[PET-OMat-S (machine-learned potential)] orthorhombic FeCoB2 (space group No. 26), -2.4% (001) biaxial strain: E_strain = 13.64 meV/atom, direction-averaged in-plane stress σip (positive for tension) = -11.80 GPa
[DFT (PBE)] trigonal ordered Cd0.125Zn0.875S (space group No. 156), +1.8% shear, axes [0001] and [1-100]: E_strain = 0.543 meV/atom, σ_shear = 0.461 GPa